Computed values

the reaction RuO(PhEt)* → Ru(PhEt)* + O* on Ru(10-11), PhEt: ethylbenzene | harmonic transition-state theory on r2SCAN+rVV10//rev-vdW-DF2 (remark: the same calculation in rev-vdW-DF2 missed its lab check on barriers) | log10 of the forward rate coefficient in s⁻¹ at 200 °C: 7.9 | log10 of the forward rate coefficient in s⁻¹ at 300 °C: 8.9 | log10 of the forward rate coefficient in s⁻¹ at 400 °C: 9.6 | log10 of the reverse reaction rate per site in s⁻¹ at unit coverages and 300 °C: 8.5